Calculations on a tin dopant on a silver site (site 1 of 2) in Ag$_3$PS$_4$ (silver thiophosphate) (space group Pmn2$_1$, orthorhombic) (1 out of 12) with r2SCAN+D3(BJ) yield a substitutional energy of 0.9 eV.

With optB88-vdW, we obtain for a platinum dopant on a cobalt site in SrCo$_2$Al$_9$ (space group P6/mmm, hexagonal) (1 out of 4) (remark: doubtful: it includes the strain energy of another functional's geometry) a substitutional energy of -0.5 eV.

Calculations on a tantalum dopant on a platinum site in Pt$_2$Al$_3$ (space group P$\bar{3}$m1, trigonal) (1 out of 18) with r²SCAN yield a substitutional energy of 5.1 eV.

Calculations on a germanium dopant on a silicon site (site 5 of 5) in 15R-silicon carbide (1 out of 35) with r²SCAN yield a substitutional energy of 1.4 eV.